Calculated properties

rubidium potassium phosphide RbK₂P [Fm3̄m], sulfur-for-phosphorus substitution, 1-in-8 replacement by PBEsol+D3(BJ) (remark: doubtful) => substitution energy E_sub -0.94 eV